Task: estimate the r2SCAN+rVV10 result for Cs$_{4}$IBr$_{3}$ (space group P4/mmm, #123).
Answer: volume 40.7 Å³ per atom

Task: estimate the r2SCAN+rVV10 result for CsAg$_{3}$Te$_{2}$ (space group C2/m, #12).
Answer: volume 29.4 Å³ per atom

Task: estimate the r2SCAN+rVV10 result for LaNiGe (space group P4/nmm, #129).
Answer: volume 20.6 Å³ per atom

Task: estimate the PBE result for Lu$_{2}$In (space group P6$_{3}$/mmc, #194).
Answer: volume 26.5 Å³ per atom